According to rev-vdW-DF2, Ru(acac)(CO)2 adsorbed on Ru/Si-terminated CsCl-type RuSi(110) (acac: acetylacetonate) has a total net Bader charge summed over the adsorbate atoms of -0.72 e, a ΔWF on adsorption, 1.7 nm² per adsorbate of -0.31 eV and a highest harmonic wavenumber of the adsorbate of 3058 cm^-1.
At the RPBE + transition-state theory with r2SCAN vibrations level, a vacancy on the Al sublattice in titanium trialuminide (Al3Ti) (space group I4/mmm) (D022 structure) (remark: the same calculation in r2SCAN missed its lab check on diffusion in compounds) shows a base-10 logarithm of the point-defect diffusivity (cm²/s) at 300 °C for migration within the basal plane of -8.7.
At the rev-vdW-DF2 level, an ordered monolayer of the phosphonic acid C6H7O3P (R-PO(OH)2 → RPO3H* + ½ H2, R = phenyl) on pristine Cu(111) (3.64 molecules per nm², 1 per cell) shows a mean molecule–substrate bond count of 3 per molecule and a mean d(O_mol–Cu_surf) of 2.15 Å.
At the r2SCAN+rVV10 level, Ru(EtCp)2 adsorbed on bare Mo(110) (coverage 0.89 per nm², intact) (remark: partly dissociated, with a bond stretched by over 18%) shows a surface deformation energy of 0.34 eV, an adsorbate deformation energy of 7.25 eV, a ΔE_int of the deformed adsorbate and slab of -10.62 eV and an adsorption energy contribution from nonlocal vdW correlation of -1.48 eV.
According to DFT (PBEsol), the band of the antisymmetric Al-N stretch of NH bonded to three Al (mixed with the skeletal bend at NH bonded to three Al; skeletal bend at Al bonded to three N and O; 9 modes per cell) on (10-10) face of AlN whose topmost Al atoms each carry one OH and whose topmost N atoms each carry one H (0.9 nm² cell) (remark: not checked against measurements; rough, from few k-points) has an I_IR per cell (in-plane, x + y) of 2000 km/mol.
According to r2SCAN meta-GGA, the Σ13 (31-40)[0001] symmetric tilt grain boundary in hcp Re (remark: not checked against measurements; the cut leaves faces that lie above the crystal's plain ones) has a work of separation of the interface of 5.63 J m⁻².
According to harmonic transition-state theory on rev-vdW-DF2, the reaction AlH(Cp)* → Al(Cp)* + H* on Al/Sc-terminated Al3Sc(111) (remark: this method missed its lab check on barriers) has a log10 k_fwd (s⁻¹) at 200 °C of 11.5, a log10 k_fwd (s⁻¹) at 300 °C of 11.8, a log10 k_fwd (s⁻¹) at 400 °C of 12.1 and a base-10 logarithm of the per-site reverse rate constant in s⁻¹ at 300 °C and unit coverages of 10.6.
At the PBEsol on r2SCAN+rVV10 geometries level, a freestanding (110)-oriented rutile GeO2 (P42/mnm) film 4 cation layers thick (2×1 cell, with 1 H2O taken up on each face per 36 Å² cell) (remark: not checked against measurements) shows a total energy minus the energies of bulk rutile (P42/mnm) and isolated H2O at 0 K of 114.3 meV per cation.
According to LAK on r2SCAN geometries, an O atom (bonded to 2 In and 1 Ga; 3.61 Å from the defect) at interstitial H (charge -1; as H on metal; nearest metals Zn at 1.7 Å, In at 1.8 Å, Zn at 2.9 Å, Ga at 3.2 Å and In at 3.4 Å) in melt-quenched amorphous InGaZnO4 (quench rate 270 K/ps) (remark: such values missed their lab check; a learned potential made the glass; usually not the lowest form at this charge; includes a lasting rearrangement of the glass) has a nuclear quadrupole coupling constant C_Q of ¹⁷O of 4.99 MHz.
According to PBEsol on r2SCAN+rVV10 geometries, ferroelectric orthorhombic (Pca2_1) HfO2(111) sandwiched between short-circuited Pt(111) electrodes (6 cation planes thick, fcc Pt strained to fit the film, abrupt single-domain model, polarization counted from cubic fluorite) (remark: not checked against measurements; an electrode reconstructed) has an E_⊥ in the film (normal to the film plane, negative if opposing P) of 0.7 MV/cm.
At the HSE06 hybrid DFT level, O_i defect in amorphous In-Zn oxide, cation ratio In:Zn = 2:1 (at a site where it rests at charge 0 as a peroxide ion, with O bonded to In at 2.07 Å, In at 2.37 Å, and O bonded to Zn at 2.02 Å, In at 2.26 Å, In at 2.28 Å, Fermi level at the conduction band minimum, against ½O2) (remark: a learned potential made the glass; not checked against measurements, and a related check on crystals missed; one site in one model) shows a ΔE_f (charge 0) of 1.04 eV.
According to ωB97M-V//r2SCAN+rVV10, the reaction O-H* + HfCp(NMe2)3 → O-Hf(C5H5)(NMe2)2* + HNMe2 (HfCp(NMe2)3 = (cyclopentadienyl)tris(dimethylamido)hafnium) at a full inhibitor layer of butyl(dimethylamino)dimethylsilane (bound by SiMe2(nBu)(NMe2) + H* → SiC6H15* + C2H7N; 2.1 per nm²) on a-SiO2 with an OH site density of 4.1 sites/nm² (1.45 nm² cell) (remark: not checked against measurements; one patch of a glass that a learned potential made; the separated products may be too high; the slab has a lower form) has a reaction energy between isolated reactants and isolated products of -0.93 eV.
At the r2SCAN on r2SCAN+rVV10 geometries level, the reaction Ca-O + H2O → Ca-OH + H-O of one molecule with one Ca-O bond in CaMgSi2O6 in the amorphous state (at one 2.27 Å bond picked as typical, with the attacked Ca bonded to 6 O, and the leaving O to 1 Si and 2 Ca at angles of 117° and 135° to the bond) (remark: barely checked against measurements; a learned potential made the glass; other bonds change too; probably about 0.2 eV too low, to judge by coupled cluster on molecules; the search is unsure in glasses with a metal; includes the molecule's move from another atom, where it may react more easily; the attacked bond doesn't fully break) shows a ΔE‡ relative to the molecule's lowest minimum beside the bond of 1.94 eV.
At the RPBE//rev-vdW-DF2 level, CCCC adsorbed on Al-terminated θ-CuAl2(001) (remark: the same calculation in rev-vdW-DF2 missed its lab check) shows an E_form using CH4 gas and H2 gas as references of 8.17 eV.
At the ωB97M-V//r2SCAN+rVV10 level, the etch step (*Si)GeH2F + HF(g) → *SiH + GeH2F2(g) (HF breaking the last Ge-Si back bond) on Si(111) covered by 1 ML H (one per top Si atom) (1.15 nm² cell) (remark: not checked against measurements) shows a binding energy of the reactant on the surface before reaction (negative if bound) of -0.40 eV, a ΔE (separated reactants → separated products) of -0.19 eV, an energy of the adsorbed product state with respect to the separated reactants of -0.32 eV and a desorption energy (E_des) of the gas-phase product of 0.13 eV.
According to TASK on r2SCAN+rVV10 geometries, a shorted KNbO3-based FeCAP (P4mm phase, (001) orientation) with Al(001) electrodes (16 cation planes thick, ending in NbO2 below and KO above, fcc Al strained to fit the film, abrupt single-domain model, at the top electrode) (remark: the same calculation in r2SCAN+rVV10 missed its lab check; an electrode reconstructed; sensitive to the k-mesh; carriers spilled into the film in r2SCAN+rVV10, so barriers and fields reflect a pinned band edge, not the interface; includes any change in the interface's bonding) has an n-type Schottky barrier for P away from the electrode relative to P toward it of 0.35 eV.